DFT results

Compound & Symmetry & Method & Remark & Result \\
\hline
Mo₂Zr₂S₅Te₃ & P3m1, #156 & r2SCAN+rVV10 & - & volume per atom 22.8 Å3/atom \\
Mo2SbTe3 & P-3m1 & rev-vdW-DF2 & doubtful: two programs disagree under rev-vdW-DF2 & ΔEf 0.14 eV per atom \\